Computed values

tetragonal RbNaMg₂P₂ (P4mm, #99) | r2SCAN+rVV10 | absolute value of the nuclear quadrupole coupling constant of sodium: 2.43 MHz | highest pure quadrupole resonance frequency of sodium: 1.21 MHz | main component Vzz of the EFG tensor at Mg: -0.73 ×10²¹ V/m² | Mg-site field-gradient asymmetry parameter: 0.76 | absolute value of the nuclear quadrupole coupling constant of magnesium: 3.49 MHz | highest pure quadrupole resonance frequency of magnesium: 0.960 MHz
MnAu8In2 (Immm) | r²SCAN | mean Bader charge on manganese atoms: 1.09 e | mean Bader charge on gold atoms: -0.35 e | mean Bader charge on indium atoms: 0.86 e
orthorhombic CaRu₂SiC (Cmcm, #63) | r²SCAN | product of resistivity and electron mean free path along the least favourable axis: 20.7 ×10⁻¹⁶ Ω m²
Ca4Pd4Ge3 (C2/c) | r²SCAN | formation energy per atom: -0.85 eV atom⁻¹
orthorhombic Na₂GeSiS₄ (Pmn2₁, #31) | r²SCAN | formation energy per atom: -0.91 eV atom⁻¹
monoclinic NaLi₂Cu₂O₄ (C2/m, #12) | r2SCAN shifted to the HSE06 gap | calculated absorption threshold measured from the band-gap energy: 0.22 eV | direct absorption onset at α = 10 μm⁻¹: 2.06 eV | ideal solar conversion efficiency of a 0.5 micron thick PV cell without phonon-assisted absorption: 19.8 %
orthorhombic Ba₁₁Sb₁₀ (Immm, #71) | r2SCAN+rVV10 | stiffness coefficient c44: 19.4 GPa | stiffness coefficient c55: 16.0 GPa | stiffness coefficient c66: 21.4 GPa
tetragonal Ti₆FeCo (I4/mmm, #139) | r²SCAN | normalized volume derivative of the magnetic moment, (V/M)(dM/dV): 4.43 | B: 121 GPa
trigonal TiV₃Ge₂C₂ (P3m1, #156) | r²SCAN | product of resistivity and electron mean free path along the least favourable axis: 30.5 ×10⁻¹⁶ Ω m²
trigonal NaLiNb₂O₄ (P3̄m1, #164) | r²SCAN | mean atomic volume: 10.2 Å³ per atom
cubic TiTaMoMn (F4̄3m, #216) | r²SCAN | D(EF): 0.91 per eV per atom
triclinic MgFe₂SbO₆ (P1, #1) | HSE | max abs(m) in Fe atomic spheres: 3.99 Bohr magnetons
monoclinic Ca₂PtCu (P2₁/m, #11) | r²SCAN | bare Drude plasma energy: 3.87 eV | smallest eigenvalue of the unscreened plasma frequency tensor: 2.92 eV | lowest bulk plasmon energy: 6.98 eV | −ε1/ε2 at 633 nm: 0.16 | αs (opaque sample): 46 % | luminous transmittance T_lum for a 10 nm thin film: 34 %
C13H8AgF3N4O3S2 (P-1) | r2SCAN+rVV10 | mean atomic volume: 11.0 Å³ per atom
RbIrO3 (Cmcm) | r²SCAN | formation energy per atom: -1.16 eV atom⁻¹
orthorhombic Hg·NH₃ (Aem2, #39) | r2SCAN+rVV10 | main component Vzz of the EFG tensor at N: -7.20 ×10²¹ V/m² | N-site field-gradient asymmetry parameter: 0.10 | absolute value of the nuclear quadrupole coupling constant of nitrogen: 3.56 MHz | highest pure quadrupole resonance frequency of nitrogen: 2.76 MHz
Y4GeAsS2 (P2/m) | r²SCAN | D(EF): 0.21 per eV per atom
NiBrCl2 (P-1) | r2SCAN+U+rVV10 | mean atomic volume: 24.2 Å³ per atom
triclinic La₈Co₃Pt (P1, #1) | r²SCAN | stiffness coefficient c24: 2.7 GPa | stiffness coefficient c25: -1.2 GPa | stiffness coefficient c26: 1.2 GPa | stiffness coefficient c34: -4.1 GPa | stiffness coefficient c35: 10.1 GPa | stiffness coefficient c36: -4.0 GPa
orthorhombic CuInHfS₄ (Imma, #74) | r²SCAN | stiffness coefficient c44: 42.7 GPa | stiffness coefficient c55: 40.8 GPa | stiffness coefficient c66: 22.8 GPa
hexagonal Ca₅La (P6̄m2, #187) | r²SCAN | per-atom electron population of the occupied La(5d) states: 2.6 | DOS-weighted average of E − EF over occupied La 5d states: -0.79 eV | per-atom electron population of the occupied La(4f) states: 0.1 | DOS-weighted average of E − EF over occupied La 4f states: -0.65 eV
monoclinic Cs₂RbUBr₈ (P2/m, #10) | r2SCAN+rVV10 | n-type DOS effective mass: 9.0 mₑ | conduction band effective density of states Nc at 300 K: 6.8e+20 cm⁻³ | E(next same-spin CB) − E(lowest CB): 0.00 eV | energy of the opposite-spin conduction band minimum above the CBM: 0.40 eV | hole effective mass: 5.1 mₑ | hole density-of-states effective mass: 4.8 mₑ
hexagonal Ba₂Cu₆P₃ (P6̄2m, #189) | r²SCAN | ωp: 2.40 eV | rms band velocity at the Fermi level: 5.94 ×10⁵ m/s | ρλ: 51.7 ×10⁻¹⁶ Ω m² | lowest free-carrier plasma energy: 1.16 eV | largest principal value of ωp: 3.82 eV | electrical resistivity times electron mean free path (ρ·λ) for transport along the best axis: 21.2 ×10⁻¹⁶ Ω m²
orthorhombic YCoB₄ (Pbam, #55) | r²SCAN | Y 4d contribution to N(EF) in states per eV per Y atom: 0.089 | Co 3d contribution to N(EF) in states per eV per Co atom: 0.17 | B 2p contribution to N(EF) in states per eV per B atom: 0.029